Calculated properties

formula, system, theory, remark, "core-level Al 2p3/2 binding energy (from the vacuum level of the adsorbate-free surface, calibrated to one measured line) [eV]"
clean α-Al2O3(0001) slab, "Al atom (bonded to 3 C, and to 3 O of the surface) of intact adsorbed AlMe3, surface coverage 0.73 nm⁻²", PBEsol ΔSCF on r2SCAN+rVV10 geometries, "its lab check passed, but had no case like this; its calibration, in a metal, may not carry over; at best metastable, as a reacted form is lower", 79.63